DFT results

Within r2SCAN+U+rVV10, Tl<sub>3</sub>FeI<sub>5</sub> (thallium iron iodide) [Ibam, No. 72] is found to have a magnetic moment of 0.00 μB per atom.